LiTaWO6 (R3) / r2SCAN+rVV10 / magnetic moment 0.00 μB per atom